Computed values

the aqueous cleavage of the Si-O bond of Si(OH)3-OGe(OH)3 (a cluster model of SiGe's oxide) by HF2⁻, 3 further explicit waters, etchant at 1 mol/L, associative path by ωB97M-V/SMD//B3LYP-D4 (remark: this method missed its lab check) => electronic energy of the exit-channel complex relative to the separated-reactant asymptote -86.4 kJ mol⁻¹
a-InGaZnO (In:Ga:Zn = 2:1:2), O atom (bonded to 3 In; 3.70 Å from the defect) at an O vacancy holding one H (charge +1; as H on metal; the missing O was bonded to 1 In and 2 Ga; nearest metals Ga at 2.1 Å, Ga at 2.4 Å, In at 2.7 Å, Zn at 3.2 Å and Zn at 3.2 Å) by LAK on r²SCAN geometries (remark: such values missed their lab check; a learned potential made the glass) => oxygen-17 quadrupolar coupling C_Q 3.64 MHz
P63mc phase of GaN incorporating 2.7×10²¹ Be atoms per cm³ in place of 6.25% of its Ga atoms, periodic array of neutral dopants, at the undoped r2SCAN lattice, no spin-orbit coupling by r²SCAN (remark: the same calculation in HSE06 missed its lab check) => calculated band gap change of the undoped host at the same hole concentration in a jellium background 0.066 eV, shift of the absorption edge to higher energy in the dopant-free host with the same number of holes in jellium 0.554 eV, hole effective mass from the plasma frequency (undoped host in jellium, same p) 1.45 m_e, unscreened ħω_p (undoped host, same hole concentration in jellium) 1.61 eV
gaseous IrCp(CO)2, name: dicarbonyl(cyclopentadienyl)iridium by ωB97X-D3(BJ) => net Hirshfeld charge on the Ir atom 0.04 e, Hirshfeld (stockholder) charge of coordinated cyclopentadienyl 0.05 e, charge per CO ligand (Hirshfeld) -0.05 e